Simulation summary

compound & system & theory & remark & result \\
\hline
the aqueous cleavage of the Si-N bond of SiF2-NH in the ring SiF2NH(SiH2NH) (a cluster model of silicon nitride) by F⁻ & 3 further explicit waters, etchant at 1 mol/L, associative path & PBE0-D3(BJ)/SMD//B3LYP-D4 & this method missed its lab check; ωB97M-V's Si-N barriers are far below those from measured etch rates & Gibbs energy of activation at 25 °C taken as the largest increase from the reactants or any preceding minimum 34.0 kJ/mol; log10 of the per-bond transition state theory rate in s⁻¹ at 25 °C in 1 M etchant 6.8 \\
Si–O bond cleavage in Si(OH)₃-OSiH₃ (a cluster model of SiO₂) by H₃PO₄ in aqueous solution & with 1 additional explicit H₂O, etchant 1 mol/L, alternative associative mechanism, not the lowest-barrier path found & ωB97M-V/SMD//B3LYP-D4 & this method missed its lab check & Gibbs energy of activation at 25 °C taken as the largest increase from the reactants or any preceding minimum 80.7 kJ/mol \\
wet-etch step in which aqueous F⁻ together with NH₄⁺ breaks the Si-O bond of Si(OSiH₃)(OH)F-OSiH₃ (cluster model for SiO₂) & reactants plus 3 explicit H2O, preformed etchant complex conc. 1 M, associative mechanism & ωB97M-V/SMD//B3LYP-D4 & this method missed its lab check & Gibbs energy of activation at 25 °C taken as the largest increase from the reactants or any preceding minimum 63.9 kJ/mol; decadic logarithm of the Eyring–Polanyi rate per bond in s⁻¹ at 25 °C with the pre-formed etchant complex at 1 mol dm⁻³ 1.6 \\
Si–O bond rupture in Si(OH)₃-OH on reaction with H₃PO₄ in aqueous medium & 1 M etchant, 4 more waters treated explicitly, associative channel, distinct from the lowest-lying path found & LC-ωPBE-D3(BJ)/SMD//B3LYP-D4 & this method missed its lab check & Gibbs energy of activation at 25 °C taken as the largest increase from the reactants or any preceding minimum 70.2 kJ/mol \\
the aqueous cleavage of the Hf-O bond of Hf(OH)F2-OHf(OH)3 (a cluster model of HfO2) by H3PO4 & 3 further explicit waters, etchant at 1 mol/L, an alternative to the lowest path found, a path on which the metal first binds the new group & ωB97M-V/C-PCM//B3LYP-D4 & this method missed its lab check; the metal has fewer neighbors than in many solids, so may react far more easily than its film; the metal may hold too few waters; ωB97M-V's barriers on metals are below measured ones; forms with a further bridge, which can be much lower, were left out & Gibbs energy of activation at 25 °C taken as the largest increase from the reactants or any preceding minimum 87.0 kJ/mol \\
wet-etch step in which aqueous HF₂⁻ cleaves the SiC or SiCO model cluster SiF₃-CH₂CH₂SiH₃ at the Si-C bond & 3 additional explicit water molecules, 1 M etchant, associative mechanism & r²SCAN-D4/SMD//B3LYP-D4 & this method missed its lab check; B3LYP-D4 and ωB97M-V disagree, so the saddle may be misplaced & Gibbs energy of activation at 25 °C taken as the largest increase from the reactants or any preceding minimum 90.8 kJ/mol; log10 of the per-bond transition state theory rate in s⁻¹ at 25 °C in 1 M etchant -3.1 \\
aqueous Si-Ge scission with HF₂⁻ as the etching species (Si(SiH₃)₂(OH)-GeH₃ cluster for SiGe) & 3 additional explicit water molecules, 1 M etchant, associative mechanism & LC-ωPBE-D3(BJ)/SMD//B3LYP-D4 & this method missed its lab check; ωB97M-V's barriers for Ge and SiGe are far above those from measured etch rates & Gibbs energy of activation at 25 °C taken as the largest increase from the reactants or any preceding minimum 67.4 kJ/mol; log10 of the per-bond transition state theory rate in s⁻¹ at 25 °C in 1 M etchant 1.0 \\
reaction in which H₂O₂ oxidizes the Si-Si bond of the silicon model cluster SiF₃-SiH₂OH in water & 1 M etchant, +3 explicit H2O, multi-step oxidation & r²SCAN-D4/SMD//B3LYP-D4 & this method missed its lab check & Gibbs energy of activation at 25 °C taken as the largest increase from the reactants or any preceding minimum 23.6 kJ/mol; log10 of the per-bond transition state theory rate in s⁻¹ at 25 °C in 1 M etchant 8.7 \\
hydrolysis of the Si–O bond in the SiO₂ cluster model Si(OSiH₃)(OH)₂-OSiH₃ by H2O in aqueous solution & associative mechanism in pure water, 2 extra explicit H2O, alternative to the lowest-energy path found & ωB97M-V/C-PCM//B3LYP-D4 & this method missed its lab check & Gibbs energy of activation at 25 °C taken as the largest increase from the reactants or any preceding minimum 102.2 kJ/mol \\
aqueous Si-O scission with H₂PO₄⁻ as the etching species (Si(OSiH₃)₂(OH)-OH cluster for SiO₂) & 1 M etchant, 3 more waters treated explicitly, associative channel, distinct from the lowest-lying path found & r²SCAN-D4/SMD//B3LYP-D4 & this method missed its lab check & Gibbs energy of activation at 25 °C taken as the largest increase from the reactants or any preceding minimum 45.7 kJ/mol \\
Si-Si bond of SiF₂-Si on an edge of an H-terminated ten-atom silicon cluster (a (100) surface model), oxidized by H₂O₂ in the presence of NH₃ in water & stepwise oxidation by 1 molar preassociated etchant with 3 added explicit waters & ωB97M-V/SMD//B3LYP-D4 & this method missed its lab check & Gibbs energy of activation at 25 °C taken as the largest increase from the reactants or any preceding minimum 29.7 kJ/mol; decadic logarithm of the Eyring–Polanyi rate per bond in s⁻¹ at 25 °C with the pre-formed etchant complex at 1 mol dm⁻³ 7.6 \\
Si–Si bond oxidation in Si(OH)₃-SiH₂F (Si cluster model) by aqueous HO₂⁻ & 1 M etchant, +3 explicit H2O, multi-step oxidation & r²SCAN-D4/SMD//B3LYP-D4 & this method missed its lab check & Gibbs energy of activation at 25 °C taken as the largest increase from the reactants or any preceding minimum 6.2 kJ/mol; log10 of the per-bond transition state theory rate in s⁻¹ at 25 °C in 1 M etchant 11.7 \\